DFT results

| Compound | Space group | Case | observed | Theory | Remark | Result |
|---|---|---|---|---|---|---|
| RhSi | Pnma | vacancy-assisted Fe migration, on Rh's site, paired with a vacancy of Rh, axes b < a < c | - | RPBE on r2SCAN geometries | the same calculation in r2SCAN missed its lab check; an upper bound | activation energy of diffusion at a fixed vacancy concentration 2.31 eV |
| the gas-phase ligand exchange NbH2Cl3 + BH3 → NbH3Cl2 + BH2Cl | - | - | - | PW6B95-D3(BJ)//ωB97X-D3(BJ) | not checked against measurements | reaction enthalpy at 298 K 30.6 kJ/mol |
| V | Im-3m | B_i, under 1 bar each of B2H6 and H2, if no compound forms | - | RPBE on rescaled r2SCAN geometries | the same calculation in r2SCAN missed its lab check on heats of solution; run without spin, though r2SCAN would give the crystal moments; beyond the dilute limit, so only a formal value | log10 of the solubility in B atoms per host atom (100 °C) 4.1; log10 of the solubility in B atoms per host atom (400 °C) 4.8; log10 of the solubility in B atoms per host atom (800 °C) 5.2 |
| elementary step MoI4(ads) + SiI3(ads) → MoI3(ads) + SiI4(ads) on Mo/Si-terminated tetragonal MoSi2(110) | - | - | - | rev-vdW-DF2 | this method missed its lab check; close to its periodic image, so may depend on the cell's size; no saddle was found on the path; the top lies below the separated reactants or products | energy of the proposed path's top above the separately adsorbed reactants 1.03 eV |
| AlN | - | Y_Al–N_i pair, in its lowest form at each charge | - | DD-r2SCAN | not checked against measurements | lowest principal value of the elastic dipole (positive if it expands the crystal) (charge -1, Fermi level at the valence band top) 12.5 eV; middle principal value of the elastic dipole (positive if it expands the crystal) (charge -1, Fermi level at the valence band top) 41.4 eV; highest principal value of the elastic dipole (positive if it expands the crystal) (charge -1, Fermi level at the valence band top) 41.7 eV |
| amorphous Hf2Si2O5N2 network | - | reaction Si-O + H2 → Si-H + H-O of one molecule with one Si-O bond, at one 1.63 Å bond picked as typical, with the attacked Si bonded to 1 O and 3 N, and the leaving O to 2 Si at an angle of 132° to the bond, in the product | - | r2SCAN+rVV10 | a learned potential made the glass; the attacked bond doesn't fully break | Bader charge of the attacked Si 3.05 e; Bader charge of the leaving O -1.58 e; Bader charge of the molecule's attacking H -0.69 e; Bader charge of the transferred H 0.67 e |
| a free-standing (111) film of 6 cation layers cut from monoclinic (P21/c) ZrO2 | - | bare, doped with 2 La for Zr and 1 O vacancy per 49 Å² cell, dopants in the second cation layer | - | LDA on r2SCAN+rVV10 geometries | the same calculation in r2SCAN+rVV10 missed its lab check | segregation energy from the film's middle (negative if favorable) -0.698 eV per La |
| Fe/Ni(100) (single adatom) | - | - | - | transition-state theory on r2SCAN+rVV10 with RPBE's prefactor | this method missed its lab check on barriers; the prefactor is assumed, and may be tenfold off | rate per path of exchange with a surface atom (25 °C) 1.3e-08 s⁻¹; rate per path of exchange with a surface atom (100 °C) 0.00016 s⁻¹; rate per path of exchange with a surface atom (250 °C) 8.0 s⁻¹; rate per path of exchange with a surface atom (400 °C) 3200 s⁻¹ |
| Os | P6_3/mmc | in tension along [2-1-10], other stresses relaxed | - | r²SCAN | - | shortest Os-Os distance (among the unstrained crystal's neighbours, at the highest stress) 2.62 Å; longest Os-Os distance (among the unstrained crystal's neighbours, at the highest stress) 3.08 Å |
| Mo(110)-(2×1)-O (θ = 1/2, 3-fold hollow sites) | - | Cl atom (in Cl4W; bonded to W; one of 2 alike) of reacted WCl5 (split into Cl4W (on Mo and O) and Cl (on Mo)), coverage 0.89 per nm² | - | RPBE ΔSCF on r2SCAN+rVV10 geometries | its lab check passed, but had no case like this; other products may be lower | core-level Cl 2p3/2 binding energy (from the Fermi level, calibrated to one measured line) 198.16 eV |
| Ge | - | B_Ge–Li_i pair, at the measured lattice, charge 0, C3v symmetry, local vibrational mode: the 4th highest of 4 | - | r²SCAN | may depend on the cell's size and k-points | isotope shift of the harmonic wavenumber (⁶Li in place of ⁷Li at the defect's Li) 22.3 cm-1; isotope shift of the harmonic wavenumber (¹⁰B in place of ¹¹B at the defect's B) 0.4 cm-1 |
| Si replacing Ga near the interface of an amorphous Al2O3 layer on amorphous InGaZnO4 | - | 0.3 Å into the amorphous InGaZnO4 from interface 2, at a site bonded to 5 O | - | r²SCAN | one site in one model; involves a charge at which the stack's own anions bond to each other; not converged with the cell's size; an unsure charge correction; the same calculation in HSE06 missed its lab check | effective correlation energy U (charge +2) -0.17 eV |
| a-InGaZnO4 model prepared by cooling at 3 K/ps | - | Zn atom (bonded to 4 O; 3.89 Å from the defect) at an O vacancy holding one H (charge -1; as H on metal; the missing O was bonded to 2 In and 2 Zn; nearest metals In at 1.7 Å, Zn at 1.9 Å, In at 2.1 Å, Zn at 2.4 Å and Ga at 3.4 Å) | - | HSE06 on r2SCAN geometries | such values missed their lab check; a learned potential made the glass; it may ionize in a larger cell; metals trap two of the electrons, and in HSE06 such forms are almost never as stable as charge +1 | quadrupole coupling C_Q of ⁶⁷Zn 12.7 MHz |
| reactant complex of the gas-phase ligand exchange Ti(N(CH3)2)2Cl2 + Al(CH3)3 → Ti(N(CH3)2)(CH3)Cl2 + Al(N(CH3)2)(CH3)2 | - | singlet | - | ωB97M-V//ωB97X-D3(BJ) | not checked against measurements | enthalpy at 298 K relative to the separated reactants -71.3 kJ/mol |
| the reaction CH3CHCH2* → CH2CHCH2* + H* on Si-terminated IrSi(011) (axes b < a < c) precovered with 15.3 Si per nm² | - | 1.57 nm² cell | - | harmonic transition-state theory on RPBE//rev-vdW-DF2 | the surface itself rearranges; the barrier may be too high, as the path starts above the reactants' lowest state; the layer is metastable | log10 of the forward rate constant in s⁻¹ (200 °C) -0.9; log10 of the forward rate constant in s⁻¹ (300 °C) 1.6; log10 of the forward rate constant in s⁻¹ (400 °C) 3.4 |
| HfZrO4 | Pc | N_O–Ta_Hf pair, polar orthorhombic phase, Hf and Zr in alternate (001) planes, charge -1, spin 1/2, on the O site with 2 Hf and 2 Zr at a mean 2.19 Å, about C1 symmetry, nucleus: Ta with 1 N at 2.03 Å and 6 O at 2.06 to 2.35 Å, part of the defect and with the most spin | - | DD-PBE0 on HSE06 geometries | transition-metal guests' couplings missed their lab check; the orbital term is left out, and may be large; the isotropic part lacks core polarization | axial ¹⁸¹Ta hyperfine coupling b (A∥ = a + 2b) -59.4 MHz |
| wurtzite AlN with Zn on 16.7% of the cation sites and Si on 16.7% of the cation sites | - | (0001) film at -1% biaxial strain, one quasi-random Al32Zn8Si8N48 cell, lowest unconstrained path found for polarization reversal in 48 formula units | - | HSE06 on r2SCAN+rVV10 geometries | not checked against measurements | switching barrier 91.7 meV per formula unit |
| O diffusion along the Σ9 (114)[1-10] symmetric tilt grain boundary in fcc Cu | - | - | - | PBEsol | the same calculation in r2SCAN missed its lab check | segregation energy from its most stable site in bulk Cu (negative if bound) -0.70 eV |
| amorphous In-Ga-Zn oxide (In:Ga:Zn = 5:1:6) | - | 90 O atoms, defect-free, quenched sample 6 | - | r²SCAN | not checked against measurements; a learned potential made the glass | mean initial-state O 1s binding-energy shift (of the 5 bonded to 1 Ga and 2 Zn, relative to the mean of all) -0.16 eV; mean initial-state O 1s binding-energy shift (of the 4 bonded to 2 In, 1 Ga and 1 Zn, relative to the mean of all) 0.46 eV; mean initial-state O 1s binding-energy shift (of the 3 bonded to 2 In and 1 Zn, relative to the mean of all) -0.15 eV; mean initial-state O 1s binding-energy shift (of the 19 bonded to 2 In and 2 Zn, relative to the mean of all) 0.01 eV; mean initial-state O 1s binding-energy shift (of the 6 bonded to 3 In, relative to the mean of all) -0.49 eV; mean initial-state O 1s binding-energy shift (of the 9 bonded to 3 In and 1 Zn, relative to the mean of all) 0.01 eV |
| Ge-substituted InSb (F-43m, 6.25% Ge occupancy on the In site, 9.0×10²⁰ cm⁻³) | - | periodic array of neutral dopants, at the undoped r2SCAN+rVV10 lattice, no spin-orbit coupling | - | r²SCAN | not checked against measurements; the sampled k-points may miss some valleys | Fermi level above the conduction band edge (undoped host with as many electrons in jellium) 1.076 eV |
| beta-Ga2O3 | C2/m | S_O–V_Ga pair, on the Ga site with 4 O neighbours at a mean 1.84 Å and the O site with 3 Ga neighbours at a mean 1.91 Å, net spin 0 μB at charge -1 and 1 μB at charge -2, in a metastable form at charge -1 | - | DD-r2SCAN | the same atoms are lower as another defect; a lower electronic state was found; one charge is never the lowest (negative U); one vibration describes it poorly; such barriers missed their lab check, and real ones can be far lower | classical capture barrier from the configuration-coordinate curves (electron capture at charge -1) 0.18 eV |
| WO2 adsorbed on the silicon-terminated (112) face of tetragonal WSi2 already covered with 12.9 oxygen atoms per square nanometer | - | 1.24 nm² cell | - | r2SCAN+rVV10//rev-vdW-DF2 | the same calculation in rev-vdW-DF2 missed its lab check on clean surfaces; the surface itself rearranges; the layer rearranges into a higher form than its reference, and a lower one may exist; may include a further rebuilding of the surface; the clean surface was searched harder than the layer | change in adsorption energy from the clean surface (positive if weaker) 1.20 eV |
| Si | - | Au_Si–Te_Si pair, in its lowest form at each charge | - | r²SCAN | the spin is unsure | lowest principal value of the elastic dipole (positive if it expands the crystal) (charge +1, Fermi level at the valence band top) -0.3 eV; middle principal value of the elastic dipole (positive if it expands the crystal) (charge +1, Fermi level at the valence band top) 14.2 eV; highest principal value of the elastic dipole (positive if it expands the crystal) (charge +1, Fermi level at the valence band top) 15.7 eV |
| zero-bias junction of FE Hf0.5Zr0.5O2(001) (Pca2_1) with V-terminated VN(111) on both sides | - | 8 cation planes thick, ordered alloy, rock-salt VN strained to fit the film, abrupt single-domain model, polarization counted from cubic fluorite | - | LDA on r2SCAN+rVV10 geometries | not checked against measurements | out-of-plane electric field in the film (negative if it opposes the polarization) 2.7 MV/cm |
| TiB2 | P6/mmm | AlB2-type structure | a = 3.028 Å (hexagonal) | r²SCAN | - | lattice constant a 3.025 Å; lattice constant c 3.223 Å |
| α-cristobalite SiO2(101) surface with a single-silanol density of 4.9 nm⁻² | - | reaction O-Co(MeCp)* + H2O → O-Co(OH)* + MeCpH (co-reactant's ligand exchange; following O-H* + Co(MeCp)2 → O-Co(MeCp)* + MeCpH; the grafted Co is bonded to one O and one OH of the surface), 1.63 nm² cell | - | r2SCAN+rVV10 | the reference surface relaxed to a lower form | zero-point correction to the activation barrier (from the adsorbed state) -0.15 eV; zero-point correction to the transition-state energy (relative to the separated reactants) 0.00 eV; zero-point correction to the adsorption energy before reaction 0.15 eV; zero-point correction to the reaction energy (from the separated reactants to the separated products) 0.05 eV |
| InAl3P4 | P-43m | Pt_i, an ordered alloy | - | r²SCAN | - | Bader charge of the Pt atom (defect charge +2) -1.07 e; Bader charge of the Pt atom (defect charge +1) -1.14 e; Bader charge of the Pt atom (defect charge 0) -1.17 e |
| indium zinc oxide (amorphous, 1 In per 3 Zn) | - | O atom (bonded to 3 In and 2 Zn; to 2 In and 2 Zn without the defect; 3.72 Å from the defect) at an O vacancy with one H 3.4 Å away (charge -1; as H on metal; the missing O was bonded to 3 In and 1 Zn; the metals nearest to the vacant site are In at 1.7 Å, Zn at 2.0 Å, Zn at 2.2 Å, Zn at 2.7 Å and Zn at 3.0 Å) | - | LAK on r2SCAN geometries | such values missed their lab check; a learned potential made the glass; it may ionize in a larger cell; metals trap two of the electrons, and in HSE06 such forms are almost never as stable as charge +1 | quadrupole coupling C_Q of ¹⁷O -1.36 MHz |
| the first transition state in the aqueous oxidation of the Ge-Si bond of GeH2-Si on an edge of a ten-atom cage cut from silicon and capped with H, as on a (100) face, with Si elsewhere (a cluster model of SiGe) by H2O2 | - | 3 further explicit waters, etchant at 1 mol/L, multistep oxidation; at this point: Si-O forms and 2 H transfers | - | ωB97M-V/SMD//B3LYP-D4 | - | Ge-Si Wiberg bond order (bond to the leaving group) 0.70; intrinsic atomic orbital charge on the central Ge -0.11 e; intrinsic atomic orbital charge on the leaving Si 0.38 e |
| indium gallium oxide (amorphous, 1 In per 1 Ga) | - | O atom (neighbours Ga at 1.96 Å (which has 5 O), In at 2.17 Å (5 O), In at 2.19 Å (5 O), In at 2.37 Å (6 O); 2.93 Å from the defect) at interstitial H (charge -1; as H on metal; nearest metals In at 1.7 Å, Ga at 2.7 Å, In at 2.8 Å, Ga at 2.8 Å and Ga at 3.4 Å) | - | LAK ΔSCF on r2SCAN geometries | not checked against measurements; a learned potential made the glass; usually not the lowest form at this charge; without the cell's charged background, about 0.2 eV higher per unit of positive charge | core-level O 1s binding-energy shift (relative to its element's mean in the defect-free film) -0.14 eV |
| cation-codoped polar orthorhombic ZrO2 containing Ge (3.12% of cation sites) and Ce (3.12% of cation sites) | - | stress-free, one quasi-random Zr30GeCeO64 cell | - | r²SCAN | not checked against measurements | Hill bulk modulus 195 GPa; Hill shear modulus 97 GPa |
| CdTe | F-43m | H_i at the Te-terminated core of the 30° Shockley partial, Burgers vector 1/6⟨112⟩, line along ⟨110⟩, glide plane (111), lowest core structure found, one defect per 18.5 Å of line | - | r²SCAN | - | distance from H to its nearest atom (at the core, charge +1) 1.67 Å; Löwdin charge of H (at the core, charge +1) 0.00 e; distance of its best site from the core's centre (charge +1) 1.6 Å; excess Voronoi volume of its best site in the clean core (charge +1) -1.8 % |